Simulation summary

Q: What does GGA-PBE give for a sheet of CrSe2 (+4% uniaxial strain in its plane, at right angles to a shortest lattice vector)?
A: The near-Fermi-level density of states (DOS, window half-width ≈ 0.2 eV) is 0.787 states/eV per atom, the electron spin polarization in an energy window around E_F is 84.35 %, the largest on-site spin moment is 2.385 Bohr magnetons, the elastic strain energy is 7.741 meV atom⁻¹ and the uniaxial membrane stress (negative in compression) is 1.687 N/m.

Q: What does GGA-PBE give for Ba2TiTaO6 [P4/mmm]?
A: The near-Fermi-level density of states (DOS, window half-width ≈ 0.2 eV) is 0.212 states/eV per atom.

Q: What does GGA-PBEsol give for rhombohedral N₅TaW₄ [No. 166] (under an applied pressure of 8 GPa)?
A: The near-Fermi-level density of states (DOS, window half-width ≈ 0.2 eV) is 0.636 states/eV per atom.

Q: What does rSCAN give for hexagonal C₂Hf₃ [No. 194]?
A: The near-Fermi-level density of states (DOS, window half-width ≈ 0.2 eV) is 0.247 states/eV per atom.

Task: estimate the GGA-PBE result for tetragonal CoO₄Pb₂Zn [No. 123].
Answer: near-Fermi-level density of states (DOS, window half-width ≈ 0.2 eV) 0.493 states/eV per atom, electron spin polarization in an energy window around E_F -69.43 % and largest on-site spin moment 1.884 Bohr magnetons

Q: What does GGA-PBEsol give for trigonal Cu₂O₄SnZn [No. 164] (-1.5% (0001) biaxial strain)?
A: The near-Fermi-level density of states (DOS, window half-width ≈ 0.2 eV) is 0.564 states/eV per atom, the elastic strain energy is 3.136 meV atom⁻¹ and the average in-plane stress (σ_xx + σ_yy)/2 (tensile > 0) is -2.177 GPa.

Q: What does LAK give for trigonal HfN₃Nb₂ [No. 164] (under an applied pressure of 7.5 GPa)?
A: The near-Fermi-level density of states (DOS, window half-width ≈ 0.2 eV) is 0.403 states/eV per atom.

Q: What does r2SCAN meta-GGA give for trigonal C₃Hf₃PbSn [No. 156] (under an applied pressure of 6 GPa)?
A: The near-Fermi-level density of states (DOS, window half-width ≈ 0.2 eV) is 0.195 states/eV per atom.

Task: estimate the DFT-LDA result for ε-dititanium nitride.
Answer: near-Fermi-level density of states (DOS, window half-width ≈ 0.2 eV) 0.476 states/eV per atom

Q: What does rVV10 give for a free-standing 2D crystal of PbSe₂SiTe?
A: The near-Fermi-level density of states (DOS, window half-width ≈ 0.2 eV) is 0.375 states/eV per atom.

Task: estimate the r2SCAN+D4 result for orthorhombic selenium [No. 51].
Answer: near-Fermi-level density of states (DOS, window half-width ≈ 0.2 eV) 0.453 states/eV per atom

Q: What does WC give for orthorhombic F₂MoO₄Sn [No. 47] (under an applied pressure of 6 GPa)?
A: The near-Fermi-level density of states (DOS, window half-width ≈ 0.2 eV) is 0.234 states/eV per atom.

Q: What does GGA-PBEsol give for IrAl3 [Pm-3m]?
A: The near-Fermi-level density of states (DOS, window half-width ≈ 0.2 eV) is 0.269 states/eV per atom, the shear modulus (VRH average) is 65.57 GPa, the VRH-averaged elastic modulus E is 173.8 GPa, the elastic stiffness c11 is 248.1 GPa, the elastic stiffness c12 is 124.7 GPa and the elastic stiffness c44 is 68.30 GPa.

Q: What does DFT-LDA give for cubic manganese [No. 225] (under an applied pressure of 4 GPa) (remark: doubtful)?
A: The near-Fermi-level density of states (DOS, window half-width ≈ 0.2 eV) is 1.500 states/eV per atom and the mean magnitude of the group velocity on the Fermi surface is 4.014 10⁵ m/s.

Q: What does GGA-PBE give for Zr6MnTe2 [P-62m] (+1.5% biaxial strain in the (10-10) plane)?
A: The near-Fermi-level density of states (DOS, window half-width ≈ 0.2 eV) is 0.816 states/eV per atom, the electron spin polarization in an energy window around E_F is -12.42 %, the largest on-site spin moment is 1.596 Bohr magnetons, the elastic strain energy is 4.751 meV atom⁻¹ and the average in-plane stress (σ_xx + σ_yy)/2 (tensile > 0) is 2.373 GPa.

Q: What does AM05 give for cubic MnV [No. 221] ([001], [110] shear strain component = +3.6%) (remark: doubtful)?
A: The near-Fermi-level density of states (DOS, window half-width ≈ 0.2 eV) is 0.367 states/eV per atom.

Q: What does r2SCAN meta-GGA give for tetragonal N₄Nb₂TaTi [No. 123] (under an applied pressure of 6 GPa)?
A: The near-Fermi-level density of states (DOS, window half-width ≈ 0.2 eV) is 0.421 states/eV per atom.

Q: What does GGA-PBE give for B2 AgMg (-0.75% (111) biaxial strain)?
A: The near-Fermi-level density of states (DOS, window half-width ≈ 0.2 eV) is 0.284 states/eV per atom and the mean magnitude of the group velocity on the Fermi surface is 12.88 10⁵ m/s.

Task: estimate the GGA-PBE result for a free-standing 2D crystal of niobium dioxide (uniaxial Δa/a_0 = -1.6%, with a the shortest lattice vector) (remark: doubtful: the cells may differ in a second way, such as a distortion that only some of them made, so their differences needn't come from the stated change).
Answer: near-Fermi-level density of states (DOS, window half-width ≈ 0.2 eV) 0.519 states/eV per atom, elastic strain energy -3.361 meV atom⁻¹ and uniaxial membrane stress (negative in compression) -1.335 N/m

Task: estimate the DFT-LDA result for monoclinic MoTa₂Zr [No. 10] (under an applied pressure of 10 GPa).
Answer: near-Fermi-level density of states (DOS, window half-width ≈ 0.2 eV) 1.137 states/eV per atom and mean magnitude of the group velocity on the Fermi surface 3.764 10⁵ m/s

Q: What does r2SCAN+rVV10 give for orthorhombic PdSi₄Ta [No. 22] (under an applied pressure of 20 GPa)?
A: The near-Fermi-level density of states (DOS, window half-width ≈ 0.2 eV) is 0.537 states/eV per atom.

Q: What does MS2 give for face-centered cubic palladium?
A: The near-Fermi-level density of states (DOS, window half-width ≈ 0.2 eV) is 1.919 states/eV per atom and the mean magnitude of the group velocity on the Fermi surface is 3.118 10⁵ m/s.

Q: What does GGA-PBEsol give for orthorhombic CHf₂N₂Ti [No. 44] (+1.5% (001) biaxial strain)?
A: The near-Fermi-level density of states (DOS, window half-width ≈ 0.2 eV) is 0.318 states/eV per atom, the elastic strain energy is 8.346 meV atom⁻¹ and the average in-plane stress (σ_xx + σ_yy)/2 (tensile > 0) is 8.381 GPa.

Q: What does GGA-PBE give for hexagonal CoCuGe₂Mn₂ [No. 187]?
A: The near-Fermi-level density of states (DOS, window half-width ≈ 0.2 eV) is 0.719 states/eV per atom, the electron spin polarization in an energy window around E_F is -15.81 % and the largest on-site spin moment is 2.879 Bohr magnetons.